According to r2SCAN, TiMnRh<sub>6</sub> (space group P4/mmm) has a G of 125 GPa, a Young's modulus of elasticity of 318 GPa, a Poisson's ratio ν of 0.27, a density of 10.8 g/cm^3, an incompressibility K of 234 GPa and an elastic anisotropy index Aᵁ of 0.62.
According to r2SCAN, V6Mo3Cr (space group P21/m) has an average Bader charge of V of 0.47 e, an average Bader charge of Mo of -0.79 e and an average Bader charge of Cr of -0.42 e.
According to r2SCAN, Au<sub>3</sub>InSb (space group Cmcm) has a lightness in the CIE L*a*b* color space of 82, a CIELAB a* of 1, a yellowness (b*) of 3 and a C* value in CIELAB color space of 3.
According to r2SCAN, BaMg<sub>3</sub>Ag (space group P2<sub>1</sub>/m) has a partial DOS of Ba 5d states at E<sub>F</sub> per eV and Ba atom of 0.86 and a partial DOS of Ag 4d states at E<sub>F</sub> per eV and Ag atom of 0.024.
At the r2SCAN level, Cu2SnSe2S (space group Cmc21) shows a Cu 3d PDOS per atom integrated over occupied states of 9.7, a centre of gravity of the occupied Cu 3d states with respect to the Fermi energy of -2.19 eV, a Sn 5s PDOS per atom integrated over occupied states of 1.4, a centre of gravity of the occupied Sn 5s states with respect to the Fermi energy of -8.69 eV, a Sn 5p PDOS per atom integrated over occupied states of 2.0 and a Se 4p PDOS per atom integrated over occupied states of 4.7.
According to r²SCAN+rVV10, Nb<sub>3</sub>SbTe<sub>3</sub> (space group P6<sub>3</sub>/m) (remark: metallic, and in good metals electrons carry most of the heat) has a B/G ratio of 1.72, a longitudinal wave speed c<sub>L</sub> of 4.18 km s⁻¹, a v<sub>t</sub> of 2.39 km s⁻¹, a mean sound velocity v<sub>m</sub> of 2.66 km s⁻¹, a Θ<sub>D</sub> of 268 K and a minimum lattice thermal conductivity of 0.57 W/m-K.
At the HSE06 level, Ba4BiAsCl2 (space group P2/m) shows a calculated minimum direct band gap of 1.20 eV, a calculated electronic band gap E<sub>g</sub> with SOC included of 0.89 eV and a calculated lowest direct bandgap including spin-orbit interaction of 0.89 eV.
According to r2SCAN, BaPd6As4 (space group P-6m2) has an As 4p PDOS per atom integrated over occupied states of 3.6 and a centre of gravity of the occupied As 4p states with respect to the Fermi energy of -4.05 eV.
At the r2SCAN level, Zr<sub>2</sub>MnGa<sub>8</sub> (space group P4/mmm) shows a magnitude of C<sub>Q</sub>(Mn) of 16.3 MHz and a highest nuclear quadrupole resonance frequency of manganese of 4.89 MHz.
At the r²SCAN+rVV10 level, C<sub>24</sub>H<sub>24</sub>Cl<sub>6</sub>Sb (space group P-1) shows an average QTAIM atomic volume of C of 10.0 Å^3, an average QTAIM atomic volume of Sb of 12.1 Å^3, an average QTAIM atomic volume of H of 6.4 Å^3 and an average QTAIM atomic volume of Cl of 31.4 Å^3.
According to r2SCAN, YNi<sub>3</sub>Ga<sub>2</sub> (space group Cmmm) has a density of states at the Fermi level of 0.72 per eV per atom.
According to r2SCAN, Fr<sub>2</sub>RbYF<sub>6</sub> (space group Fm-3m) has a ΔE<sub>f</sub> of -3.55 eV/atom.
According to r2SCAN, V3PdC (space group C2/m) has an average QTAIM atomic volume of V of 10.6 Å^3, an average QTAIM atomic volume of Pd of 19.1 Å^3 and an average QTAIM atomic volume of C of 10.6 Å^3.
According to r2SCAN, SrSc<sub>4</sub>Pd<sub>5</sub> (space group P4/mmm) has a wavelength of the reflectance dip of 390 nm and a dip reflectivity R<sub>dip</sub> of 25 %.
According to r²SCAN+rVV10, 1T-niobium ditelluride has an elastic tensor component C<sub>11</sub> of 106 GPa, an elastic tensor component C<sub>12</sub> of 19.8 GPa, an elastic tensor component C<sub>13</sub> of 15.4 GPa, an elastic tensor component C<sub>33</sub> of 36.0 GPa, an elastic tensor component C<sub>44</sub> of 16.7 GPa and an elastic tensor component C<sub>14</sub> of -7.1 GPa.
At the r²SCAN+rVV10 level, ordered Rb<sub>0.5</sub>K<sub>1.5</sub>AgAs (space group Pm) shows a V/N of 29.8 A^3/atom.
At the r²SCAN+rVV10 level, Cs<sub>4</sub>NpPu<sub>3</sub>Se<sub>8</sub> (space group R-3m) shows a magnetic moment of 0.00 μB/atom.
At the r2SCAN level, MgAgAl (space group Pnma) shows a density of states at the Fermi level of 0.28 per eV per atom.
At the r2SCAN level, CaGa<sub>4</sub>O<sub>7</sub> (space group Pmn2<sub>1</sub>) shows an electron effective mass along c of 0.37 m0, an effective electron mass in the b direction of 0.38 m0 and a m<sub>e</sub>*[100] of 0.39 m0.
At the r2SCAN level, RhPt<sub>8</sub>Ga<sub>6</sub> (space group R-3) shows a partial DOS of Rh 4d states at E<sub>F</sub> per eV and Rh atom of 0.69, a partial DOS of Pt 5d states at E<sub>F</sub> per eV and Pt atom of 0.33, a partial DOS of Ga 4s states at E<sub>F</sub> per eV and Ga atom of 0.030 and a partial DOS of Ga 4p states at E<sub>F</sub> per eV and Ga atom of 0.23.
According to r2SCAN, Mg<sub>6</sub>In<sub>5</sub>Ga (space group C2/m) has a shortest Mg–Ga bond length of 2.99 Å and a shortest Mg–In bond length of 3.02 Å.
According to r2SCAN, orthorhombic Pr<sub>2</sub>SiO<sub>4</sub>Te has an energy offset between the first and second valence bands of 0.00 eV.
According to r2SCAN, MnFePt2 (space group Cmmm) has a shortest Fe–Pt bond length of 2.69 Å and a shortest Mn–Pt bond length of 2.69 Å.
According to r²SCAN+rVV10, KLuTe2 (space group R-3m) has a ΔE<sub>f</sub> of -1.57 eV/atom.
At the r2SCAN level, Y<sub>3</sub>AlGe<sub>2</sub> (space group Pnma) shows a density of states at the Fermi level of 0.45 per eV per atom.
According to r2SCAN, Li<sub>4</sub>NdHo<sub>3</sub>Se<sub>8</sub> (space group R-3m) has a V/N of 23.4 A^3/atom.
According to r2SCAN, Ba<sub>3</sub>ScTe<sub>2</sub>O<sub>9</sub> (space group P-3m1) has an unscreened Drude plasma energy of 2.02 eV, a lowest principal unscreened plasma frequency of 1.24 eV, a first (lowest) plasmon energy of 0.96 eV, an onset of interband transitions of 1.59 eV, a spectral width of the transmission window above the plasmon of 0.63 eV and a solar absorptance α<sub>s</sub> (opaque) of 80 %.
At the r2SCAN level, Nb(AsF<sub>6</sub>)F<sub>4</sub> (space group P-1) shows an electronic band gap at the r2SCAN level without SOC of 5.42 eV.
According to r²SCAN+U, CuRh<sub>3</sub>O<sub>6</sub> (space group Cmmm) has a V/N of 10.9 A^3/atom.
At the r2SCAN level, CaPt5Ga2 (space group Immm) shows a real part of the dielectric constant at a wavelength of 633 nm of 1.3 and an imaginary part of the dielectric function at 633 nm of 25.
According to r2SCAN, Ca<sub>8</sub>NiAu<sub>2</sub> (space group C2/m) (remark: metallic, and in good metals electrons carry most of the heat) has a B/G ratio of 3.09, a longitudinal wave speed c<sub>L</sub> of 3.43 km s⁻¹, a v<sub>t</sub> of 1.63 km s⁻¹, a mean sound velocity v<sub>m</sub> of 1.83 km s⁻¹, a Θ<sub>D</sub> of 169 K and a minimum lattice thermal conductivity of 0.36 W/m-K.
According to r2SCAN, La<sub>2</sub>NiPd<sub>3</sub>Ga<sub>2</sub> (space group P3m1) has a La 5d PDOS per atom integrated over occupied states of 2.0, a centre of gravity of the occupied La 5d states with respect to the Fermi energy of -2.52 eV, a La 4f PDOS per atom integrated over occupied states of 0.2, a centre of gravity of the occupied La 4f states with respect to the Fermi energy of -2.17 eV, a Ni 3d PDOS per atom integrated over occupied states of 8.9 and a centre of gravity of the occupied Ni 3d states with respect to the Fermi energy of -1.71 eV.